First-principles data

## In2Ga2Al3As7 (R3m)
PET-MAD-S 1.6 (machine-learned potential) results
ΔEf: -0.48 eV/atom

## Cr2Pd3Pt3 (Fmmm, #69)
HSE06 results
remark: not the ground state; doubtful
ΔEf: -0.31 eV/atom

## CoSi2 (I4/mcm)
revTPSS results
remark: doubtful: it includes the strain energy of another functional's geometry
ΔEf: -0.50 eV/atom
observed: CoSi2 (Fm-3m): formation enthalpy -24.6 kcal/mol, or -0.356 eV/atom (298 K)

## LaCu2AsP (Cmcm, #63)
PET-OMat-S (machine-learned potential) results
ΔEf: -0.70 eV/atom